Task: estimate the DFT (PBEsol) result for polar orthorhombic (Pca2_1) HfO2, V on 12.5% of cation sites, compensating cation vacancies on 3.12% of cation sites (stress-free, one quasi-random Hf27V4O64 cell) (remark: not checked against measurements).
Answer: B_H 168 GPa and G_H 79 GPa

Task: estimate the rev-vdW-DF2 result for TiCpCl3 adsorbed on Si-terminated C54-TiSi2(111) precovered with 7.3 CH3 per nm² (1.36 nm² cell) (remark: this method missed its lab check on clean surfaces; the surface itself rearranges; the layer rearranges into a lower form than its reference; may include a further rebuilding of the surface).
Answer: E_ads (negative if bound) -0.62 eV and shift in adsorption energy vs. the clean surface (positive if weaker) -0.03 eV

Task: estimate the DLPNO-CCSD(T)/CBS//B3LYP-D4 plus ωB97M-V/SMD solvation result for Si–O scission in SiH3-OH by HF(aq) (3 further explicit waters, etchant at 1 mol/L, associative path) (remark: this method missed its lab check).
Answer: ΔG‡(25 °C, largest rise from reactants or any earlier minimum) 65.8 kJ mol⁻¹ and log10 of the per-bond transition state theory rate in s⁻¹ at 25 °C in 1 M etchant 1.3

Task: estimate the ωB97M-V//ωB97X-D3(BJ) result for the gas-phase dissociative electron attachment e⁻ + AlCl2(StBu) → AlCl(StBu)⁻ + Cl (remark: not checked against measurements).
Answer: thermochemical threshold E_th(0 K) 2.93 eV

Task: estimate the r2SCAN with HSE06 band edges result for a C_Zr center in tetragonal zirconia (in the growth that favours it most, with chemical potentials relative to the elements of -1.89 eV for C and -8.96 eV for Zr) (remark: not checked against measurements).
Answer: formation energy at the VBM for charge state -2 11.53 eV, formation energy at the VBM for charge state -3 16.15 eV and formation energy (E_F = E_g/2) 2.34 eV

Q: What does RPBE//rev-vdW-DF2 give for SiH3I adsorbed on Si-terminated HfSi(210) (axes b < c < a) (remark: the same calculation in rev-vdW-DF2 missed its lab check on binding energies; some starts fell apart, so it may be short-lived)?
A: The harmonic free energy of adsorption at 10 Pa and 200 °C is 0.28 eV, the harmonic free energy of adsorption at 10 Pa and 300 °C is 0.53 eV and the harmonic free energy of adsorption at 10 Pa and 400 °C is 0.79 eV.

Q: What does r2SCAN+rVV10 give for bis(ethylcyclopentadienyl)ruthenium adsorbed on a full inhibitor layer of 1,2,4-triazole (bound by triazole + OH* → C2H2N3* + H2O; 3.4 per nm²), less one molecule per cell, on non-crystalline SiO2 with 4.1 surface OH groups per square nanometer (1.45 nm² cell) (remark: not checked against measurements; one patch of a glass that a learned potential made; the slab has a lower form)?
A: The energy change on adsorption of the intact molecule (negative if bound) is -0.90 eV.

Q: What does r2SCAN+rVV10 give for lone sodium adatom on suspended monolayer 1H-WSe2 with a tungsten monovacancy (where it lands from above, in a periodic sheet of 80 atoms)?
A: The HOMO energy relative to the vacuum level on the atom's side is -4.42 eV and the absolute LUMO level on the vacuum scale, atom side is -4.06 eV.

Q: What does HSE06 hybrid DFT give for a Hf atom (bonded to 6 O at 1.97 to 2.26 Å; bonded to the added O; 0.3 Å into the amorphous SiO2 from the SiO2/HfO2 interface nearest the channel's lower face) at interstitial O (charge -2; 0.8 Å into the amorphous HfO2 from the SiO2/HfO2 interface nearest the channel's lower face) in a stack of HfO2/SiO2/Si(110) (remark: one small model of the interface; includes a wider rearrangement of the stack)?
A: The ground-state Hf partial charge from intrinsic atomic orbitals is 1.64 e.

Q: What does PBEsol + non-self-consistent spin-orbit coupling on rescaled r2SCAN geometries give for a suspended (100)-oriented film, 1.16 nm in thickness, of niobium (Nb) (space group Im-3m) (7 atomic layers, 300 K, current along [011]) (remark: not checked against measurements)?
A: The width-normalized ballistic conductance is 16.6 G₀/nm, the G_ballistic/A is 1.12 ×10¹⁵ S/m², the (G_bal/A)/(G_bal/A)_bulk is 0.583 and the ratio of electrical conductivity to that of the bulk for a common constant relaxation time is 0.451.

Task: estimate the DFT-LDA result for perovskite BaTiO3 ((111) film at 0% biaxial strain, space group R3m, pseudocubic axes a ≤ b ≤ c, single domain at 0 K and fixed strain) (remark: the same calculation in r2SCAN+rVV10 missed its lab check; functionals give different space groups; the cell is polar, so this may be a frozen ferroelectric's response).
Answer: Tr(ε_static)/3 91.3, total (electronic + ionic) out-of-plane dielectric constant 105, static k-value in the a direction 103, static permittivity ε_b 84.2 and c-axis static κ 86.7

Q: What does RPBE give for P at the coincidence interface of Ru(0001) with Si-terminated 3C-SiC(111) (one solute atom per 0.76 nm², matched at 4:3 surface cells, rotated by 30°, SiC strained by 1.4% and 1.4%) (remark: the same calculation in r2SCAN missed its lab check; an idealized interface, with no sites tried inside the SiC)?
A: The Rice-Wang strengthening energy per solute atom (positive = strengthening, negative = embrittling), solute remaining on the Ru surface is -1.54 eV.

Q: What does scalar-relativistic MP2 give for a free pair of neutral rubidium and mercury atoms (lowest electronic state found, relative to the separate atoms) (remark: not checked against measurements)?
A: The V(r = 0.5 Å) is 3484.2 eV, the V(r = 0.6 Å) is 1882.7 eV, the V(r = 0.7 Å) is 1103.0 eV, the V(r = 0.8 Å) is 671.4 eV, the V(r = 0.9 Å) is 414.4 eV and the V(r = 1 Å) is 260.6 eV.

Q: What does r2SCAN meta-GGA give for a Zn atom (bonded to 4 O; 3.70 Å from the defect) at an O vacancy holding two H (charge +2; as one H on metal and a hydroxyl; the missing O was bonded to 3 In and 1 Zn; nearest metals In at 2.1 Å, In at 2.1 Å, In at 2.6 Å, Zn at 2.7 Å and Ga at 3.2 Å) in a-InGaZnO4 (cooling rate 3 K/ps) (remark: not checked against measurements; a learned potential made the glass; without the cell's charged background, about 0.2 eV higher per unit of positive charge; with the core hole its sign may differ)?
A: The Zn 1s binding energy shift in the initial-state approximation, relative to the Zn mean in the pristine film is 0.27 eV and the initial-state zinc 1s core-electron binding energy minus that of the same atom without the defect is 0.08 eV.

Q: What does HSE06 on r2SCAN geometries give for an O atom (bonded to 1 In, 1 Ga and 2 Zn; 3.34 Å from the defect) at interstitial H (charge +1; as a hydroxyl; nearest metals In at 2.6 Å, In at 2.8 Å, Ga at 2.8 Å, In at 2.9 Å and Ga at 3.1 Å) in amorphous 2:1:1 indium-gallium-zinc oxide (remark: such values missed their lab check; a learned potential made the glass)?
A: The ¹⁷O quadrupolar coupling constant C_Q is -1.93 MHz.

Q: What does LC-ωPBE-D3(BJ)/SMD//B3LYP-D4 with no outer waters give for the aqueous conversion of [Cu(C4H2O4)(H2O)3] (square pyramidal, doublet, ligand bound by 2 carboxyl O) to [Cu(C4H2O4)(H2O)5] (octahedral, doublet, ligand bound by 1 carboxyl O) (balanced by liquid water; ligand, in any protonation state: maleate) (remark: not checked against measurements)?
A: The ΔG⦵ at 25 °C is 29.9 kJ mol⁻¹.

Q: What does r2SCAN+rVV10 with PBEsol's Born charges and ε∞ give for perovskite-structured SrTiO3 with 1 vacancy on the Ti sublattice and 2 on the O sublattice per 8 f.u. (lowest arrangement found, stress-free, space group P1, pseudocubic axes a ≤ b ≤ c, single domain at 0 K and fixed strain) (remark: this method missed its lab check; the cell is polar, so this may be a frozen ferroelectric's response; omits the quantum motion that keeps real SrTiO3 non-polar)?
A: The smallest principal value of the zero-frequency dielectric tensor is 65.4, the middle eigenvalue of ε_static is 77.3 and the static dielectric constant κ along the highest-permittivity principal axis is 108.

Task: estimate the HSE06 hybrid DFT result for the Cu_i-Zn_Si complex in silicon-I (charge +1, spin 1, about C3v symmetry, nucleus: Si with 3 Si at 2.35 Å, 1 Zn at 2.55 Å and 1 Cu at 2.58 Å, with the most spin, mean of 3 alike) (remark: the ground state is unsure; probably depends on the cell's size; the isotropic part lacks core polarization).
Answer: Fermi-contact hyperfine coupling a for silicon-29 -29.4 MHz and silicon-29 dipolar hyperfine coupling constant (A∥ − A_iso)/2 -13.7 MHz

Task: estimate the ωB97M-V//ωB97X-D3(BJ) result for the gas-phase dissociative electron attachment e⁻ + Se(OMe)2 → Se(OMe) + OCH3⁻ (remark: not checked against measurements).
Answer: thermochemical threshold E_th(0 K) 0.90 eV

Task: estimate the r2SCAN with HSE06 band edges result for a H_As center in cubic gallium arsenide (remark: a further charge may be stable).
Answer: highest stable charge state 2 e and lowest stable charge state -2 e

Q: What does a collision-limit estimate on ωB97M-V//PBE0-D3(BJ) give for the gas-phase reaction BCl2(OSiH3) → BCl(OSiH3) + Cl (remark: not checked against measurements)?
A: The log₁₀ of the upper-bound high-pressure-limit rate coefficient in s⁻¹ at 200 °C is -38.8, the log₁₀ of the upper-bound high-pressure-limit rate coefficient in s⁻¹ at 300 °C is -29.1 and the log₁₀ of the upper-bound high-pressure-limit rate coefficient in s⁻¹ at 400 °C is -22.2.

Task: estimate the r2SCAN ΔSCF on r2SCAN+rVV10 geometries result for an I atom (in HfI3; bonded to Hf; one of 3 alike) of reacted HfI4 (split into HfI3 (on N) and I (on Si)) on amorphous Si3N4 with 4.3 NH2 and 4.3 NH per nm² (coverage 0.86 per nm²) (remark: not checked against measurements; one small patch, and a learned potential made the glass; the surface is metastable, as it has a lower form; other products may be lower).
Answer: I 3d5/2 BE shift (reference: I attached to Hf in HfI4 vapor) -3.87 eV, initial-state part of BE(I 3d5/2) − BE(3d5/2 of Hf-bonded I in HfI4 gas) -2.89 eV and final-state contribution to the I 3d5/2 core-level shift relative to I bonded to Hf in gas-phase HfI4 -0.98 eV

Task: estimate the a mean-field microkinetic model on r2SCAN+rVV10//rev-vdW-DF2 (worse than guessing on published processes) result for RhSi thermal ALD (Rh(acac)3/purge/SiH2Cl2/purge) on Si-terminated MnP-type RhSi(011) in the b < a < c setting (doses: 10 Pa for 2 s then 100 Pa for 10 s, with 5 s purges, acac: acetylacetonate) (remark: this model missed its lab check; growth from the precursor alone may be false; the model has no sink for the precursor's carbon, so any that stays limits growth; some by-products' volatility is assumed; no growth of RhSi, with solid SiO2 favoured; that may be false, as this functional puts deposition too far uphill; not yet steady).
Answer: net GPC (Rh, 300 °C) 0.029 atoms/nm² and net GPC (Si, 300 °C) 0.039 atoms/nm²

Q: What does r2SCAN meta-GGA give for platinum dialuminide (PtAl2) (space group Fm-3m) (fluorite-type structure, in tension along [100], other stresses relaxed) (remark: past the first instability in r2SCAN)?
A: The separation of the neighboring aluminum atoms pulled apart most under tensile loading to 25% strain is 3.687 Å, the separation of the neighboring aluminum atoms pulled apart most under tensile loading to 27.5% strain is 3.761 Å, the separation of the neighboring aluminum atoms pulled apart most under tensile loading to 30% strain is 3.834 Å, the separation of the neighboring aluminum atoms pulled apart most under tensile loading to 32.5% strain is 3.908 Å, the separation of the neighboring aluminum atoms pulled apart most under tensile loading to 35% strain is 3.982 Å and the separation of the neighboring aluminum atoms pulled apart most under tensile loading to 37.5% strain is 4.056 Å.

Q: What does HSE06 on r2SCAN geometries give for a Zn atom (bonded to 3 O and 1 H; to 4 O without the defect; 1.75 Å from the defect) at an O vacancy holding two H (charge 0; as two H on metals; the missing O was bonded to 4 Zn; nearest metals Zn at 1.7 Å, Zn at 1.8 Å, Zn at 2.8 Å, Zn at 2.9 Å and Zn at 3.7 Å) in amorphous gallium-zinc oxide (1:5 Ga:Zn) (remark: such values missed their lab check; a learned potential made the glass)?
A: The electric quadrupole interaction constant C_Q(⁶⁷Zn) is 17.0 MHz.

Task: estimate the rev-vdW-DF2//r2SCAN+rVV10 result for the etch step *WI + *I → WI2(g) (the W is an adatom, and takes I from the terrace) on (110) surface of tungsten carrying 3.5 I per nm² on the terrace (1.13 nm² cell) (remark: not checked against measurements; another form of the site takes a further ligand with no barrier).
Answer: reaction energy to the adsorbed products, before desorption 0.00 eV and E(adsorbed product, lowest form found) − E(reactant state) -0.19 eV

Q: What does RPBE//rev-vdW-DF2 give for the elementary step CH3NCH2* → CH3NCH* + H* on the N-terminated (10-11) surface of ε-phase TaN?
A: The E_TS − E_IS, with the adsorbed reactant as initial state is 0.62 eV and the apparent activation energy relative to the gas-phase reactant is -1.57 eV.

Task: estimate the r2SCAN + Boltzmann transport with a constant relaxation time result for NiZr2P2 (space group P63/mmc) (r2SCAN structure) (remark: this method missed its lab check on Hall coefficients for a constant mean free path).
Answer: low-field ordinary Hall constant at 295 K for a field applied along the a direction (positive if hole-like) -28.0 ×10⁻¹⁰ m³/C, ordinary weak-field Hall coefficient at 295 K with the field along the c axis (negative for electron-like carriers) -18.6 ×10⁻¹⁰ m³/C and ordinary Hall effect (OHE) coefficient averaged over orientations at 295 K (weak field, negative for electrons) -24.9 ×10⁻¹⁰ m³/C

Task: estimate the DD-PBE0 on r2SCAN geometries result for a single Co impurity in hydrogenated a-SiC with 42% H (mean over cells' lowest sites) (remark: not checked against measurements; the glass is a bond-switching model).
Answer: ε(0/-) − E_v 2.80 eV

Q: What does r2SCAN meta-GGA give for a Zn atom (bonded to 4 O at 1.95 to 2.04 Å) (the lower in coupling of 2 such) in amorphous indium-zinc oxide (1:3 In:Zn) (defect-free, quenched sample 1) (remark: such values missed their lab check; a learned potential made the glass)?
A: The electric quadrupole interaction constant C_Q(⁶⁷Zn) is -16.6 MHz and the asymmetry parameter η of the electric field gradient tensor is 0.59.

Task: estimate the PBE0-D3(BJ)//ωB97X-D3(BJ) result for the gas-phase dissociation MoO2Cl2(SMe2) → MoOCl2(SMe2) + O (remark: not checked against measurements; a ground state's spin is unsure).
Answer: bond dissociation energy (BDE) at 0 K 5.36 eV

Task: estimate the PBEsol on rescaled r2SCAN geometries result for a free-standing 0.61 nm thick (111) film of CoSi2 (space group Fm-3m) (6 atomic layers, both faces Si-terminated and cut 0.77 Å above the next Co layer, with 8.2 Cl atoms/nm² adsorbed in an ordered layer on the top face, 300 K, current along [10-1]) (remark: not checked against measurements).
Answer: ballistic electrical conductance per unit width with a rigid -0.2 eV shift of the Fermi level 5.21 G₀/nm, ballistic electrical conductance per unit width with a rigid -0.1 eV shift of the Fermi level 4.66 G₀/nm, ballistic electrical conductance per unit width with a rigid +0.1 eV shift of the Fermi level 3.43 G₀/nm and ballistic electrical conductance per unit width with a rigid +0.2 eV shift of the Fermi level 3.25 G₀/nm